Computed values

## ordered PbS₀.₂₅Se₀.₂₅Te₀.₅ in Pmm2, orthorhombic, under biaxial strain of +0.8% in the (001) plane
GGA-PBEsol results
remark: doubtful: the gap is so narrow that the bands may be inverted
hole effective mass m$_{h}$* harmonically averaged over directions: 0.101 m0

## Be2ZnF6 in C222, +0.8% biaxial strain in the (001) plane
GGA-PBEsol results
hole effective mass m$_{h}$* harmonically averaged over directions: 3.728 m0
ΔE vs. the undeformed cell: 0.225 meV/atom
average in-plane normal stress (+ tensile, − compressive): 0.373 GPa

## Bi$_{2}$ScAlO$_{6}$ in P4/mmm
GGA-PBEsol results
remark: doubtful
hole effective mass m$_{h}$* harmonically averaged over directions: 1.504 m0

## CuBiF$_{4}$ in R$\bar{3}$m
PBE+D3(BJ) results
remark: doubtful
hole effective mass m$_{h}$* harmonically averaged over directions: 6.232 m0

## cubic perovskite barium metatitanate, under biaxial strain of -4.5% in the (001) plane
GGA-PBE results
remark: doubtful
hole effective mass m$_{h}$* harmonically averaged over directions: 1.171 m0

## NaLi$_{2}$F$_{3}$ in I4/mmm, uniaxially strained by +1% along [001]
GGA-PBE results
remark: doubtful
hole effective mass m$_{h}$* harmonically averaged over directions: 2.401 m0

## CsLuC$_{2}$O$_{6}$ in C2/c, uniaxially strained by +1% along [100]
GGA-PBE results
remark: doubtful
hole effective mass m$_{h}$* harmonically averaged over directions: 2.916 m0

## Ba$_{2}$SrTi$_{3}$O$_{9}$ in Amm2
GGA-PBEsol results
remark: doubtful
hole effective mass m$_{h}$* harmonically averaged over directions: 1.152 m0